DFT results

At the HSE06 hybrid DFT level, a Hf-on-Al substitution complexed with a Mg-on-Al substitution (HfAl–MgAl) in corundum (aluminum oxide) (charge +1, spin 1/2, about C1 symmetry) shows a summed spin population Σρ(Al) of -0.02 electrons, a summed spin population Σρ(Hf) of 0.00 electrons, a summed spin population Σρ(Mg) of 0.01 electrons and a summed spin population Σρ(O) of 1.02 electrons.
According to HSE06 hybrid DFT, a S-on-N substitution complexed with a vacancy on the Al sublattice (SN–VAl) in wurtzite aluminum nitride (charge 0, spin 1, about Cs symmetry) has a summed spin population Σρ(Al) of 0.04 electrons, a summed spin population Σρ(N) of 1.88 electrons and a summed spin population Σρ(S) of 0.09 electrons.